LaSb3 in C2/m
functional: r2SCAN+rVV10
mean interband ε2 from 800 to 2500 nm: 28

LaZnSnH in P4/nmm
functional: DFT-r2SCAN
mean interband ε2 from 800 to 2500 nm: 24

NbPd14Sb in P4/mmm
functional: DFT-r2SCAN
mean interband ε2 from 800 to 2500 nm: 58

La2RhPt in P2_1/m
functional: DFT-r2SCAN
mean interband ε2 from 800 to 2500 nm: 19

Rb3Cu8Se6 in C2/m
functional: DFT-r2SCAN
mean interband ε2 from 800 to 2500 nm: 1.5

ZrVAl in P4mm
functional: DFT-r2SCAN
mean interband ε2 from 800 to 2500 nm: 42

TaCo2Rh in P4/mmm
functional: DFT-r2SCAN
mean interband ε2 from 800 to 2500 nm: 20

Hf8In2C3N3 in P-3m1
functional: DFT-r2SCAN
mean interband ε2 from 800 to 2500 nm: 34

ThSbTe in P4/nmm
functional: r2SCAN+rVV10
mean interband ε2 from 800 to 2500 nm: 7.3

LaMg2Ag2In2 in R-3m
functional: DFT-r2SCAN
mean interband ε2 from 800 to 2500 nm: 28

Sc5RuGa4 in P4/mmm
functional: DFT-r2SCAN
mean interband ε2 from 800 to 2500 nm: 25

Pd12Al3Sb in P4/mmm
functional: DFT-r2SCAN
mean interband ε2 from 800 to 2500 nm: 38

PrZn5 in P6/mmm
functional: DFT-r2SCAN
mean interband ε2 from 800 to 2500 nm: 30

Pt6CuGa in P4/mmm
functional: DFT-r2SCAN
mean interband ε2 from 800 to 2500 nm: 43

VRh2Cu in Pmmn
functional: DFT-r2SCAN
mean interband ε2 from 800 to 2500 nm: 54

Ti10Ga3As3 in P-62m
functional: DFT-r2SCAN
mean interband ε2 from 800 to 2500 nm: 34

YPdCu4 in P-6m2
functional: DFT-r2SCAN
mean interband ε2 from 800 to 2500 nm: 39

La2Pd6Ga in R-3m
functional: DFT-r2SCAN
mean interband ε2 from 800 to 2500 nm: 21

HfSbAs in P4/nmm
functional: DFT-r2SCAN
mean interband ε2 from 800 to 2500 nm: 19

La2GeBi in Cmcm
functional: r2SCAN+rVV10
mean interband ε2 from 800 to 2500 nm: 15

Pd3Au2Ge in Cmmm
functional: DFT-r2SCAN
mean interband ε2 from 800 to 2500 nm: 36

Sr2Ir2Sn in C2/c
functional: DFT-r2SCAN
mean interband ε2 from 800 to 2500 nm: 21

Cu2PdGeS4 in I-42m
functional: DFT-r2SCAN
mean interband ε2 from 800 to 2500 nm: 15

Li9Ge4 in Cmcm
functional: DFT-r2SCAN
mean interband ε2 from 800 to 2500 nm: 17

La2PbSb in Cmcm
functional: r2SCAN+rVV10
mean interband ε2 from 800 to 2500 nm: 15

Sc4In3Ge in Pmm2
functional: DFT-r2SCAN
mean interband ε2 from 800 to 2500 nm: 23

Sc5Ru4Ge in P4/mmm
functional: DFT-r2SCAN
mean interband ε2 from 800 to 2500 nm: 22

Y5Si2Bi2 in Cmce
functional: r2SCAN+rVV10
mean interband ε2 from 800 to 2500 nm: 18

ZrCu2Al2 in P4/nmm
functional: DFT-r2SCAN
mean interband ε2 from 800 to 2500 nm: 27

CaMg2Ga2 in C2/m
functional: DFT-r2SCAN
mean interband ε2 from 800 to 2500 nm: 21

Y2NbPt4Ge3 in P-4m2
functional: DFT-r2SCAN
mean interband ε2 from 800 to 2500 nm: 24

Y3RhPd2In3 in P-62m
functional: DFT-r2SCAN
mean interband ε2 from 800 to 2500 nm: 33